[transition-state theory on r2SCAN+rVV10] clean TiN(100), reaction [C4H7O2]* + Ru(EtCp)2 → EtCp* + [C4H7O2]Ru(EtCp)* (Ru(EtCp)2 = bis(ethylcyclopentadienyl)ruthenium) at a full inhibitor layer of butanoic acid (bound by nPrCOOH → C4H7O2* + ½ H2; 5.6 per nm²), less one molecule per cell,, 1.78 nm² cell, gas at 10 Pa (remark: not checked against measurements; a lower path may exist; from a constrained structure, not a true saddle; the final products' energy is unknown; with estimated vibrations): base-10 logarithm of the per-site net rate in s⁻¹ at 150 °C, assuming no competing reactions = -59.4, base-10 logarithm of the per-site net rate in s⁻¹ at 250 °C, assuming no competing reactions = -48.2, base-10 logarithm of the per-site net rate in s⁻¹ at 350 °C, assuming no competing reactions = -40.6
[transition-state theory on HSE06-D3(BJ)//r2SCAN+rVV10] aminated m-HfO₂(001) slab carrying bridge-bonded NH₂ (3.8 nm⁻²) and bridge-bonded OH (3.8 nm⁻²), reaction C6H6N* + H* → aniline at a full inhibitor layer of aniline (bound by aniline + NH2* → C6H6N* + NH3; 3.8 per nm²), 1.06 nm² cell (remark: r2SCAN+rVV10 missed its lab check on layers' densities and losses; the slab has a lower form): base-10 logarithm of the per-site net rate in s⁻¹ at 150 °C, assuming no competing reactions = -3.1, base-10 logarithm of the per-site net rate in s⁻¹ at 250 °C, assuming no competing reactions = 1.0, base-10 logarithm of the per-site net rate in s⁻¹ at 350 °C, assuming no competing reactions = 3.7, base-10 logarithm of the per-site net rate in s⁻¹ at 450 °C, assuming no competing reactions = 5.7
[transition-state theory on optB88-vdW//r2SCAN+rVV10] methylated amorphous SiO2 (a model of SiOCH), with 2.8 Si-CH3 and 1.4 OH per nm², reaction [C2H3O2]* + Ru(acac)2(CO)2 → [C2H3O2]Ru(acac)2(CO)* + CO (Ru(acac)2(CO)2 = bis(acetylacetonato)dicarbonylruthenium) at a full inhibitor layer of acetic acid (bound by AcOH + OH* → C2H3O2* + H2O; 0.7 per nm²), 1.45 nm² cell, gas at 10 Pa (remark: not checked against measurements; crowded by its periodic images; one patch of a glass that a learned potential made; the slab may have a lower form; with estimated vibrations): base-10 logarithm of the per-site net rate in s⁻¹ at 150 °C, assuming no competing reactions = -22.6, base-10 logarithm of the per-site net rate in s⁻¹ at 250 °C, assuming no competing reactions = -18.8, base-10 logarithm of the per-site net rate in s⁻¹ at 350 °C, assuming no competing reactions = -16.3
[transition-state theory on optB88-vdW//r2SCAN+rVV10] bare W(110), reaction [C4H9S]* + Hf(MeCp)2Me2 → Me* + [C4H9S]Hf(MeCp)2Me (Hf(MeCp)2Me2 = dimethylbis(methylcyclopentadienyl)hafnium) at a full inhibitor layer of butanethiol (bound by BuSH → C4H9S* + ½ H2; 6.1 per nm²), 1.48 nm² cell, gas at 10 Pa (remark: not checked against measurements; a structure isn't fully relaxed; an inhibitor lifts off the surface, over an unknown barrier; from a constrained structure, not a true saddle; the final products' energy is unknown; with estimated vibrations): base-10 logarithm of the per-site net rate in s⁻¹ at 150 °C, assuming no competing reactions = -51.6, base-10 logarithm of the per-site net rate in s⁻¹ at 250 °C, assuming no competing reactions = -42.3, base-10 logarithm of the per-site net rate in s⁻¹ at 350 °C, assuming no competing reactions = -36.0
[rev-vdW-DF2//r2SCAN+rVV10] bare Ru(0001), reaction [C9H21NO3Si]H* + Ru(EtCp)2 → [C9H21NO3Si]Ru(EtCp)* + EtCpH (Ru(EtCp)2 = bis(ethylcyclopentadienyl)ruthenium) at a full inhibitor layer of (3-aminopropyl)triethoxysilane (bound by APTES → SiC9H22NO3* + ½ H2; 1.3 per nm²), 1.57 nm² cell (remark: not checked against measurements; from a constrained structure, not a true saddle): transition-state level, with the zero of energy at the separated reactants = 1.97 eV, energy barrier with respect to the adsorbed state = 2.80 eV
[optB88-vdW//r2SCAN+rVV10] clean copper (111) surface, reaction [C7H8N]* + HfCl4 → Cl* + [C7H8N]HfCl3 at a full inhibitor layer of p-toluidine (bound by toluidine → C7H8N* + ½ H2; 4.0 per nm²), 1.48 nm² cell (remark: not checked against measurements; the top may be a constrained point on the way into the layer): transition-state level, with the zero of energy at the separated reactants = 0.02 eV